Calculated properties

a layer of atomic N on the Ru(10-11) surface, 4.5 N atoms/nm²
functional: rev-vdW-DF2
remark: this method missed its lab check on pure metals
mean adsorption energy per N atom (N taken from gaseous NH3 minus 3/2 H2, negative if exothermic): -0.18 eV